Formula, Symmetry, Theory, Result
Mo6Cr7, #166, r2SCAN meta-GGA, unscreened plasma energy of free electrons 3.18 eV; least unscreened plasma energy over polarisations 3.03 eV; lowest plasmon 10.81 eV; sunlight absorbed by an opaque piece 35 %; daylight through a 10 nm film 12 %; width of hyperbolic range 0.00 eV
SnBiSb2, #166, r2SCAN+rVV10, unscreened plasma energy of free electrons 8.34 eV; least unscreened plasma energy over polarisations 8.21 eV; lowest plasmon 5.14 eV; plasmonic quality −ε1/ε2 at 633 nm 3.0; sunlight absorbed by an opaque piece 10 %; daylight through a 10 nm film 17 %